DFT results

| compound | symmetry | case | theory | remark | result |
|---|---|---|---|---|---|
| Na adatom on bare MgO(100) | - | - | transition-state theory on r2SCAN+rVV10 | this method missed its lab check on barriers; only a scale, as the barrier is under 3 kT | rate per path of hopping in the easiest direction (400 °C) 3.9e+11 s⁻¹ |
| O-deficient site (V_O) with 2 F added, close to the monoclinic HfO2(001)/a-SiO2 interface | - | 1.5 Å from interface 1 in m-HfO2 | hybrid DFT (HSE06) | one site in one model; this method missed its lab check | transition level above valence band of monoclinic HfO2 (0/-1) 5.61 eV |
| Ta-doped 2H-MoTe2 (P63/mmc, 12.5% of Mo sites substituted, 1.6×10²¹ cm⁻³) | - | bulk layered material, ordered neutral dopants, lattice constants fixed at pristine r2SCAN+rVV10 values, SOC neglected | TASK on r2SCAN+rVV10 geometries | not checked against measurements | share of the conduction band edge on Ta 1.9 %; spin splitting of the conduction band edge (minority minus majority) 0.029 eV |
| amorphous In-Ga-O with In:Ga = 3:1 | - | O atom (bonded to 2 In and 1 Ga at 1.88 to 2.14 Å), pristine, quenched model 6 | LAK on r2SCAN geometries | such values missed their lab check; a learned potential made the glass | quadrupole coupling C_Q of ¹⁷O 4.25 MHz |
| (OH + H)/Ge(100)-(2×1) (one pair per dimer, all OH on one side of the row) | - | Cl atom (bonded to Ge of the surface; accepting an H bond from O) of reacted HfCl4 (split into Cl3HHfO (with OH from the slab, on O) and Cl (on Ge)), coverage = 0.78/nm2 | r2SCAN ΔSCF on r2SCAN+rVV10 geometries | its lab check passed, but had no case like this; other products may be lower | core-level Cl 2p3/2 binding energy (from the vacuum level of the adsorbate-free surface, calibrated to one measured line) 203.43 eV |
| cristobalite-like GeSe2 | I-42d | interstitial Ni | r2SCAN+rVV10 | a lower state may be missing | local moment on the Ni atom (charge -1, in its PAW sphere) 0.31 μB |
| Mg-Ge co-doped wurtzite GaN with 12.5% Mg and 12.5% Ge on the cation sites | - | zero stress, one Ga36Mg6Ge6N48 SQS supercell, best unconstrained minimum-energy path found for switching 48 f.u. | r2SCAN+rVV10 | not checked against measurements | switching barrier 104.9 meV per formula unit |
| pyridine adsorbed on bare rutile GeO2(110) | - | 0.93 intact molecules per nm² | ωB97M-V//r2SCAN+rVV10 | depends on the slab's thickness | adsorption energy (negative if bound) -2.02 eV |
| cubic Zr3Al | Pm-3m | disorder due to antisite defects, chemical long-range order 0.74 on a scale from 0 for random to 1 for ordered | DFT-PBEsol | - | typical distance from Al to the nearest Al 3.11 Å; typical distance from Al to the nearest Zr 2.99 Å; typical distance from Zr to the nearest Zr 3.01 Å |
| cubic boron nitride | F-43m | Zr replacing B, 1 × 10²⁰ cm⁻³ neutral defects, each with 1 unpaired spin | HSE06 (partly with r2SCAN force constants) + T-matrix and Boltzmann transport | the same calculation in r2SCAN missed its lab check; leaves out scattering by the defect's spin or reorientation; from a small supercell, whose images affect the defect strongly; the force constants are rough | mean phonon-defect scattering rate (3 THz) 32 ns⁻¹; mean phonon-defect scattering rate (4 THz) 470 ns⁻¹; mean phonon-defect scattering rate (6 THz) 78 ns⁻¹; mean phonon-defect scattering rate (8 THz) 59 ns⁻¹; mean phonon-defect scattering rate (12 THz) 130 ns⁻¹; mean phonon-defect scattering rate (16 THz) 150 ns⁻¹ |
| acetylacetone (enol) adsorbed on AlN(10-10), with one NH2 on each top Al and one H on each top N | - | 1.08 intact molecules per nm² | r2SCAN+rVV10 | at best metastable, as a reacted form is lower in r2SCAN+rVV10 | deformation energy of the surface 0.01 eV; deformation energy of the adsorbate 0.01 eV; interaction energy of the deformed adsorbate and surface -0.55 eV; nonlocal dispersion term of the adsorption energy -0.34 eV |
| OsAl | Pm-3m | dissolved Ta, rich limits set by the pure elements or spontaneous vacancies, ignoring other compounds | PBEsol on r2SCAN geometries | the same calculation in r2SCAN missed its lab check; this route is in doubt | equilibrium activation energy of diffusion by Os vacancies, from its most stable site (Os-rich) 5.86 eV; equilibrium activation energy of diffusion by Os vacancies, from its most stable site (Al-rich) 3.75 eV |
| monoclinic hafnia | P2_1/c | Nb replacing Hf neighboring an O self-interstitial, net charge -1 e | DFT (r2SCAN) | such values missed their lab check | initial-state O 1s binding-energy shift from the perfect crystal (mean over 3 atoms 4.1 Å from the defect's centre) -0.33 eV; initial-state O 1s binding-energy shift from the perfect crystal (one atom 5.0 Å from the defect's centre) -0.40 eV |
| the reaction SiClCH3* → CH3* + SiCl* on Si-terminated HfSi(210) (axes b < c < a) | - | - | harmonic transition-state theory on r2SCAN+rVV10//rev-vdW-DF2 | the same calculation in rev-vdW-DF2 missed its lab check on barriers | log10 of the forward rate constant in s⁻¹ (200 °C) -1.0; log10 of the forward rate constant in s⁻¹ (300 °C) 1.6; log10 of the forward rate constant in s⁻¹ (400 °C) 3.4; log10 of the backward rate constant in s⁻¹ (300 °C, per site at unit coverages) 9.6 |
| Cu on Ga's site with added H near the interface of amorphous HfO2 on amorphous InGaZnO4 | - | 3.1 Å into the amorphous InGaZnO4 from interface 1 | HISS | one site in one model; not checked against measurements | transition level above valence band of amorphous InGaZnO4 (+1/0) 1.13 eV |
| OH-terminated amorphous SiO2 (4.1 OH nm⁻²) | - | band of the O-H stretch of hydrogen-bonded OH bonded to Si (one mode per cell) at the reacting site after the step O-H* + SiMe3Cl → O-SiMe2Cl* + CH4, computational cell 1.5 nm² in area | DFT-PBEsol | not checked against measurements; one small patch, and a learned potential made the glass; the product may have lower forms; rough, from few k-points | infrared intensity (per cell, summed over both in-plane directions) 1600 km/mol |
| reactant complex of the gas-phase abstraction Ti(N(CH3)2)3Cp + OH → Ti(CH3NCH2)(N(CH3)2)2Cp + H2O | - | multiplicity: doublet | ωB97M-V//ωB97X-D3(BJ) | not checked against measurements | enthalpy at 298 K relative to the separated reactants -155.0 kJ/mol |
| amorphous Si2N2O terminated with 1.7 NH2, 3.4 OH and 3.4 NH groups per nm² | - | etch step (*NH)2(*O)SiF + HF(g) + NH3(g) → (*NH)2SiF2 + *OH + NH3(g) (HF breaking the Si-O back bond, with NH3 as the proton's relay), initial-state bond distances at the Si site: 1.59 Å to F, 1.64 Å to O, 1.69 and 1.71 Å to N, with the 1.64 Å bond breaking, surface cell of 1.18 nm² | r2SCAN+rVV10 | one patch of a glass that a learned potential made; one site of one small amorphous model; the surface is metastable, as it has a lower form | zero-point correction to the transition-state energy (relative to the separated reactants) 0.24 eV |
| distorted, bare (100) slab of cubic TaN | - | surface Ta atom (bonded to H and 5 N; 0.6 Å below the adsorbate-free surface's top heavy atom; one of 3 alike) beside intact adsorbed SiH3(NiPr2), coverage = 0.65/nm2 | RPBE ΔSCF on r2SCAN+rVV10 geometries | its lab check passed, but had no case like this; the thin slab distorts; the surface is metastable, as it has a lower form; the slab is probably too thin, so it may be 0.4 eV off; at best metastable, as a reacted form is lower | core-level Ta 4f7/2 binding-energy shift (relative to the substrate's own line) -0.30 eV |
| amorphous In-Ga-Zn oxide (In:Ga:Zn = 3:1:2) | - | O atom (neighbours Ga at 1.92 Å (which has 5 O), Zn at 2.07 Å (4 O), In at 2.12 Å (4 O), Zn at 2.25 Å (5 O); 3.31 Å from the defect) at an O vacancy (charge 0; the missing O was bonded to 3 In; nearest metals In at 1.9 Å, In at 1.9 Å, In at 2.3 Å, Zn at 3.5 Å and Zn at 3.5 Å) | LAK on r2SCAN geometries | such values missed their lab check; a learned potential made the glass; the sign means little, as η is near 1 | quadrupole coupling C_Q of ¹⁷O 3.26 MHz; field-gradient asymmetry η 0.83 |
| SiO2 on polar 4H-SiC surfaces | - | O atom (bonded to 1 H at 1.02 Å and 2 Si at 1.76 to 1.81 Å; bonded to the added H; 2.7 Å into the amorphous SiO2 from the interface at the Si face (0001) of 4H-SiC) at an O vacancy with added 2 H (charge +2; 1.2 Å into the amorphous SiO2 from the interface at the Si face (0001) of 4H-SiC) in a stack | hybrid DFT (HSE06) | one small model of the interface; the passivant doesn't stay bonded at the defect | intrinsic-atomic-orbital (IAO) charge of O (ground state) -0.76 e |
| P on the Si site near the interface of Si4O5N2 on Si(001) | - | 1.0 Å deep in Si, measured from interface 1 | DFT (r2SCAN) | one site in one model; shallow levels aren't counted | stable charge across the gap of Si 1 e |
| (0001)-oriented β-Si3N4 with surface concentrations of 6.0 × 10¹⁴ NH2/cm² and 6.0 × 10¹⁴ NH/cm² | - | Hf atom (in a molecule with no bond to the surface; bonded to 2 Cl and 10 C) of intact adsorbed HfCp2Cl2, coverage = 0.67/nm2 | r2SCAN on r2SCAN+rVV10 geometries | - | Bader charge of Hf (ground state) 2.19 e; Bader charge of Hf (with the core hole, counting its charge) 2.08 e; adsorbate's gain of Bader electrons with the core hole (which overstates the charge transfer) 0.06 |
| amorphous InGaZnO4 loaded with 7.7 nm⁻² HF, starting from the bare surface | - | recoil ejection of InF from the surface, kick along the outward surface normal applied to InF as a unit, 3 In-O and 2 In-F surface bonds, In 1.80 Å beneath the topmost atom, 1.16 nm² supercell, T = 0 K | PBEsol on r2SCAN geometries | not checked against measurements; a learned potential made the glass | frozen-atom removal energy (to take neutral InF far away with every atom frozen) 8.83 eV |